Computed values

We ran optB86b-vdW on r2SCAN geometries on Bi diffusion by exchange with a vacancy in hexagonal tantalum diboride (TaB2) [P6/mmm] (substitutional on the Ta site, paired with V_Ta) (remark: the same calculation in r2SCAN missed its lab check) and found that its activation energy of diffusion at a fixed vacancy concentration is 5.46 eV.

When a single O vacancy in the near-interface region of an amorphous SiO2/(-201)-oriented β-Ga2O3 structure (5.1 Å into the amorphous SiO2 from interface 1, total charge 0, reaction: Si-Si + H2O → Si-OH + H-Si) is calculated with r2SCAN+rVV10 + transition-state theory with a kT/h prefactor (remark: one path at one site in one model; an end point may not be fully relaxed; the path dips below its end; not checked against measurements), the log10 of the zero-point-corrected reverse rate per second (at 125 °C) is -19.4 and the log10 of the zero-point-corrected reverse rate per second (at 400 °C) is -6.0.

We ran r2SCAN+rVV10 on a C atom (bonded to 2 H, C and Ga, and to W of the surface; one of 3 alike) of intact adsorbed GaEt3 on bare W(110) (coverage 0.88 per nm²) (remark: at best metastable, as a reacted form is lower) and found that its shortest bond length C-H is 1.09 Å, its longest bond length C-H is 1.14 Å, its bond length C-C is 1.52 Å, its bond length C-Ga is 2.02 Å, its bond length C-W (to the surface) is 2.63 Å and its height above the adsorbate-free surface's top heavy atom is 2.7 Å.

We ran rev-vdW-DF2 on atomic H adsorbed on Ru(10-15) precovered with 1.2 dmbd per nm² (1.69 nm² cell, dmbd: 2,3-dimethylbutadiene) and found that its shortest bond from adsorbate H to surface Ru is 1.82 Å.

When interstitial O near the interfaces of the HfO2/SiO2/Si(110) structure (2.3 Å into the amorphous HfO2 from interface 3, the second interface of SiO2 with HfO2, bonded to 3 Hf + 1 O at charge 0, bonded to 2 Hf at charge -2) is calculated with r²SCAN (remark: one site in one model; one charge is only metastable; not converged with the cell's size; the same calculation in HSE06 missed its lab check), the transition level above valence band of Si (0/-2) is -0.92 eV.

We ran PBEsol on HSE06 geometries on F on O's site next to Zr on La's site in hexagonal La2O3 [P-3m1] (charge +1, spin 1/2, on the O site with 6 La at a mean 2.73 Å, about C1 symmetry, nucleus: O with 1 Zr at 2.14 Å and 3 La at 2.31 to 2.37 Å, 2.14 Å from the atom with the most spin) (remark: the sign means little, as η is near 1) and found that its quadrupole coupling eQVzz/h of ¹⁷O is 1.02 MHz.

We ran r2SCAN ΔSCF on r2SCAN+rVV10 geometries on an O atom (bonded to C, and to 2 In of the surface) of intact adsorbed HCOOH on clean (111) facet of bixbyite-structured In2O3 (θ = 0.56 nm⁻²) (remark: not checked against measurements; at best metastable, as a reacted form is lower; a bond of the surface opens) and found that its core-level O 1s binding-energy shift (relative to O bonded to C in gaseous HCOOH) is -3.06 eV, its initial-state part of the O 1s shift (relative to O bonded to C in gaseous HCOOH) is -0.23 eV and its final-state (screening) part of the O 1s shift (relative to O bonded to C in gaseous HCOOH) is -2.83 eV.

When the band of the C-O stretch of CO bonded to W (2 modes per cell) at the reacting site after the step W(CO)6 → W(CO)5* + CO* on pristine Mo(110) (in-plane cell area of 1.1 nm²) is calculated with rev-vdW-DF2 (remark: not checked against measurements; the product may have lower forms), the infrared intensity (per cell, field normal to the surface) is 640 km/mol.